Within LDA, InGa3Te4 (space group P3m1) (+2% biaxial strain in the (0001) plane) is found to have a near-Fermi-level density of states (DOS, window half-width ≈ 0.2 eV) of 0.026 states/eV per atom, an E_strain of 6.196 meV per atom and a mean in-plane normal stress in the tension-positive convention of 1.542 GPa.